First-principles data

hybrid DFT (HSE06) predicts that the (110) surface plane of Fe2PtPdNi2 (P4/mmm) (11.1-Å-thick slab) has a density of states within about 0.2 eV of the Fermi level of 0.266 states/eV per atom.
SCAN+rVV10 predicts that the (010) surface of Ba3CaMg (Cmcm) (12.1 Å film) has a density of states within about 0.2 eV of the Fermi level of 1.513 states/eV per atom.